DFT results

Calculations on CoAu5In2 (space group Pm) with HSE06 yield a magnetic moment per atom of 0.2 μB per atom.
With PBEsol, we obtain for Ga2BN2P(100) surface (space group Imm2) (8.0 Å thin film) an E_surf of 1.3 J m-2.
Calculations on a neutral Mg-site vacancy (next to 1 S and 3 Te) in ordered MgS0.5Te0.5 (space group R3m) (64-atom supercell) with PBEsol+D3(BJ) yield a total spin magnetic moment of the cell of 1.99 μ_B and a largest atomic spin magnetic moment of 0.437 μ_B.
With r2SCAN+rVV10, we obtain for N at the C position in 211 MAX phase Ta2AlC (1-in-8 replacement) a density of states N(E) averaged over approximately EF ± 0.4 eV of 0.307 states/eV per atom.
With r2SCAN, we obtain for neutral interstitial N in Pd2Te3 (space group R-3) (40-atom supercell) a density of states N(E) averaged over approximately EF ± 0.4 eV of 0.474 states/eV per atom.
Calculations on a neutral Zn-on-Sc antisite in Mg4ScZn5 (space group P4/mmm) (40-atom cell, from the pure elements) with PET-MAD-S 1.6 (machine-learned potential) yield an E_form of 1.0 eV.
With PBEsol, we obtain for FeCo3Ni2 (space group C2/m) (remark: without LO-TO splitting) an ω_max(Γ) of 295 cm⁻¹.
Calculations on RbSmC2O6(001) surface (space group C2/c) (6.7 Å thin film) with PET-OMat-S (machine-learned potential) yield an E_surf of 0.3 J m-2.